First-principles data

1. methylated amorphous SiO2 with 2.8 × 10¹⁴ Si-CH3/cm² and 1.4 × 10¹⁴ OH/cm² (SiOCH model), reaction O-H* + APTES → O-Si(OEt)2(C3H8N)* + EtOH (APTES = (3-aminopropyl)triethoxysilane), in-plane cell area 1.45 nm²: r2SCAN+rVV10 (remark: one patch of a glass that a learned potential made; the slab may have a lower form) H–O separation at the saddle point for the bond that forms 1.06 Å, Si–O separation at the saddle point for the bond that forms 2.30 Å, dTS(O–H) of the bond cleaved in the reaction 1.39 Å, dTS(Si–O) of the bond cleaved in the reaction 1.92 Å, lower limit on the imaginary-mode wavenumber at the TS 130 cm⁻¹, zero-point correction to the activation energy measured from the separated reactants 0.08 eV
2. step in which adsorbed MoO2Br2 and adsorbed Zn react to give adsorbed MoO2Br and adsorbed ZnBr on Mo(110): r2SCAN+rVV10//rev-vdW-DF2 (remark: this method puts whole depositions too far uphill) reaction energy with each species adsorbed separately 0.40 eV
3. amorphous indium gallium zinc oxide (In:Ga:Zn = 2:1:1 in atomic ratio) with interstitial hydrogen, mean across O sites with 4 In in the first coordination shell: DFT-r2SCAN (remark: a learned potential made the glass; not checked against measurements) energy offset from the mean O site, q = +1 0.10 eV
4. H-terminated Si(111) (one H per surface Si atom), etch step (*Si)3Si• + HCl(g) → (*Si)3SiCl + H(g) (the dangling bond taking Cl from HCl), A_cell = 1.15 nm²: r2SCAN+rVV10 Δμz per cell (TS − initial surface, z pointing out of the surface) -0.15 e Å, Hirshfeld atomic charge q(Si) of the reacting atom at the TS 0.07 e, Hirshfeld atomic charge q(Cl) of the reacting atom at the TS -0.08 e, Hirshfeld atomic charge q(H) of the reacting atom at the TS -0.01 e, dipole moment change Δμz per cell (z pointing out of the surface, after minus before the step, any volatile product removed) -0.13 e Å
5. monolayer GeS in the SnS structure, at +2% biaxial strain, in a form with the polar displacement turned along the zigzag axis, on the polar form's lattice: r2SCAN+rVV10 (remark: not checked against measurements) relative energy E_rel with the polar configuration as reference 907.30 meV per 4-atom cell
6. gas-phase dissociative ionization e⁻ + MgH(NEtMe) → MgH + NEtMe⁺ (rearranged) + 2 e⁻: r2SCAN-D4//ωB97X-D3(BJ) (remark: not checked against measurements) thermodynamic energy threshold E_thr at 0 K 8.07 eV
7. reaction TiCl* + H* → Ti* + HCl* on Si-terminated C54-TiSi2(111): harmonic transition-state theory on rev-vdW-DF2 (remark: this method missed its lab check on barriers) base-10 logarithm of the per-site forward rate constant in s⁻¹ at 200 °C and unit coverages -10.6, base-10 logarithm of the per-site forward rate constant in s⁻¹ at 300 °C and unit coverages -6.5, base-10 logarithm of the per-site forward rate constant in s⁻¹ at 400 °C and unit coverages -3.6, lg(k_rev/s⁻¹) at 300 °C, site-normalised, unit coverages 11.6
8. fluorite-type CoSi2 (Fm-3m), complex of Re replacing Co and the Co vacancy, ground-state configuration along the migration path: DFT-r2SCAN (remark: not checked against measurements) defect relaxation volume 3.6 Å^3
9. Lu-substituted AlN in the layered hexagonal phase, kept flat, with Lu at 33.3% cation-site occupancy, stress-free, Al32Lu16N48 SQS supercell, one configuration: DFT (LDA) (remark: the same calculation in HSE06 missed its lab check) computed band gap Eg (counting any defect levels) 1.36 eV
10. near-interface O vacancy with F incorporated in an amorphous Al2O3/bixbyite In2O3(001) stack, located in bixbyite-type In2O3 at a distance of 4.7 Å from interface 1: DFT-HSE06 (remark: one site in one model; not checked against measurements) F binding energy at fixed charge state q = +1 (free-atom reference, positive = bound) 5.72 eV, BE w.r.t. free F atom (EF at bixbyite In2O3 VB edge, positive = bound) 3.12 eV, F binding energy relative to the gas-phase atom (positive when bound, EF midway between the VBM and CBM of bixbyite In2O3) 4.42 eV, binding energy with respect to free atomic fluorine for a Fermi level at the conduction-band edge of bixbyite-type In2O3 (positive means favourable) 5.72 eV
11. amorphous Al2O3 with 7.2 OH per 100 Å² of surface, H2 adsorbed on a full inhibitor layer of hexamethyldisilazane (bound by SiMe3(NHSiMe3) + H* → SiC3H9* + SiC3H11N; 2.7 per nm²), in-plane cell area 1.11 nm²: r2SCAN+rVV10 (remark: one patch of a glass that a learned potential made; the slab has a lower form) dipole moment change per cell upon adsorption (positive end outward = positive) -0.02 e Å, vibrational zero-point term in the adsorption energy 0.06 eV, harmonic entropy change of adsorption, ΔS_ads(250 °C, 1 bar) -77 J/(mol K)
12. amorphous ternary oxide containing indium and gallium in a mole ratio of 1 to 1, O atom (bonded to 1 In and 2 Ga; to 2 In and 2 Ga without the defect; 2.78 Å from the defect) at an O vacancy holding one H (charge -1; as H on metal; the missing O was bonded to 1 In and 2 Ga; nearest metals In at 1.5 Å, Ga at 1.7 Å, Ga at 2.7 Å, Ga at 3.5 Å and In at 3.7 Å): DFT-r2SCAN (remark: not checked against measurements; a learned potential made the glass; metals trap two of the electrons, and in HSE06 such forms are almost never as stable as charge +1; without the cell's charged background, about 0.2 eV higher per unit of positive charge; with the core hole its sign may differ) O 1s binding energy shift without final-state effects, relative to the O average in the defect-free film 0.14 eV, O 1s binding energy shift in the initial-state approximation, relative to the same atom without the defect 0.22 eV
13. the aqueous cleavage of the Si-O bond of Si(OH)3-OSiH3 (a cluster model of SiO2) by water, 4 further explicit waters, in pure water, associative path: r2SCAN-D4/SMD//B3LYP-D4 (remark: this method missed its lab check; the change with temperature is unreliable) log₁₀(k_TST/s⁻¹) per bond (pure H₂O, 80 °C) 0.9, log₁₀(k_TST/s⁻¹) per bond (pure H₂O, 160 °C) 1.0
14. gas-phase dissociative ionization e⁻ + SiMe2(OiPr) → SiMe(OiPr)⁺ + CH3 + 2 e⁻: CCSD(T)//ωB97X-D3(BJ) (remark: not checked against measurements) thermodynamic energy threshold E_thr at 0 K 9.96 eV
15. N_Al in Al3Ti(110) (Al termination, depth 4.0 Å), N moves off-site on relaxation: rev-vdW-DF2 signed vertical distance of N above the clean slab's top atoms -2.55 Å, N offset from the lattice site 1.97 Å, r(N–nearest Ti) 1.95 Å, r(N–nearest Al) 2.05 Å, QTAIM charge of N -2.07 e, largest shift in a host atom's position 0.18 Å
16. first intermediate in the aqueous cleavage of the Si-Si bond of SiH(SiH3)2-SiH3 (a cluster model of silicon) by OH⁻, 3 further explicit waters, etchant at 1 mol/L, associative path; at this point: adduct: ωB97M-V/SMD//B3LYP-D4 Si(central)–Si(leaving) Wiberg index 0.96, IAO charge on the central Si atom 0.41 e, net atomic charge of the leaving Si from IAO population analysis 0.33 e, Wiberg bond index (WBI) for the new Si-O bond 0.40
17. VN (P-6m2), Co dissolved, chemical potentials bounded by the elemental phases or spontaneous vacancy formation, competing compounds not considered: PBEsol on r2SCAN geometries (remark: the same calculation in r2SCAN missed its lab check; this route is in doubt) equilibrium activation energy Q for diffusion via N vacancies in the V-rich limit, measured from its lowest-energy site 4.90 eV, N-rich equilibrium activation enthalpy of diffusion via V_N, with its most stable site as the zero of energy 13.17 eV
18. N_O in amorphous Ga-Zn oxide (Ga:Zn = 5:1), in place of an O atom that had three Ga nearest neighbors at 1.83, 1.84 and 1.92 Å: HISS (remark: a learned potential made the glass; not checked against measurements, and a related check on crystals missed; a single hole may be bound too weakly; one site in one model) donor level (1+/0) below Ec 2.60 eV, acceptor level (0/1-) below Ec 2.41 eV, donor level (1+/0) above Ev 1.73 eV, acceptor level (0/1-) above Ev 1.92 eV
19. Re4YSi2 (P4_2/mnm), r2SCAN lattice parameters and atomic positions: r2SCAN + SOC + Boltzmann transport with a constant mean free path (remark: the same calculation in r2SCAN missed its lab check; so anisotropic that a polycrystal's value can lie far from the mean) ordinary RH (B ∥ a, B → 0, 295 K) 1.11 ×10⁻¹⁰ m³/C, initial slope dρ_H/dB of the ordinary Hall resistivity at 295 K for B ∥ c (negative if electron-like) 0.296 ×10⁻¹⁰ m³/C, directional mean of the ordinary Hall coefficient for ωcτ ≪ 1 at 295 K (RH < 0 for electrons) 0.839 ×10⁻¹⁰ m³/C
20. gaseous Fe(PF3)3, name: tris(trifluorophosphine)iron: r2SCAN-D4//ωB97X-D3(BJ) (remark: not checked against measurements) vertical IE 8.58 eV, adiabatic IP 7.53 eV, vertical electron affinity 1.78 eV
21. InGaZnO4 quenched into the amorphous state at 3 K ps⁻¹, O atom (neighbours Ga at 1.89 Å (which has 4 O), Ga at 1.94 Å (4 O), Zn at 2.05 Å (4 O), Zn at 2.12 Å (4 O); 1.91 Å from the defect) at an O vacancy (charge +1; the missing O was bonded to 1 In, 1 Ga and 1 Zn; nearest metals Ga at 1.6 Å, Zn at 1.8 Å, In at 2.0 Å, Zn at 3.4 Å and In at 3.4 Å): HSE06 on r2SCAN geometries (remark: a learned potential made the glass; this form is never the stable one in HSE06) local s spin magnetization inside the PAW sphere 0.013 electrons, on-site p spin magnetisation within the PAW radius 0.054 electrons
22. Ir(111) surface with a 1/4 ML (2×2) oxygen overlayer in fcc hollow sites, F atom (in C4F5; bonded to C; F-C 1.30 Å) of reacted hexafluorobutadiene (split into F (on Ir) and C4F5 (on Ir and O)), areal coverage of 0.98 per square nanometer: r2SCAN ΔSCF on r2SCAN+rVV10 geometries (remark: not checked against measurements; other products may be lower) F 1s BE shift (adsorbate-free surface's work function added, ref. C-bound F in C4F6 gas, 1.31 Å from its non-H neighbor) -2.44 eV, initial-state part of the F 1s shift (relative to F bonded to C in gaseous C4F6, 1.31 Å from its heavy neighbour, after adding the adsorbate-free surface's work function) -0.03 eV, final-state (screening) part of the F 1s shift (relative to F bonded to C in gaseous C4F6, 1.31 Å from its heavy neighbour, after adding the adsorbate-free surface's work function) -2.41 eV
23. a-SiN:H ([H] = 20 at.%, cell composition Si44N62H26), reaction Si-H + HF → Si-F + H2 of one molecule with one Si-H bond, at one 1.47 Å bond picked as typical, with the attacked Si bonded to H at 1.47, N at 1.74, N at 1.75 and N at 1.77 Å, and the leaving H to 1 Si, in the product: r2SCAN+rVV10 (remark: the glass is a bond-switching model) Bader charge on the attacked Si atom 3.15 e, Bader charge of the molecule-derived F -0.87 e
24. pristine TiN(100), H2O adsorbed on a full inhibitor layer of aniline (bound by aniline → C6H6N* + ½ H2; 4.5 per nm²), in-plane cell area 1.78 nm²: optB88-vdW//r2SCAN+rVV10 (remark: r2SCAN+rVV10 missed its lab check on layers' densities and losses) energy of molecular adsorption, with negative values meaning bound -1.17 eV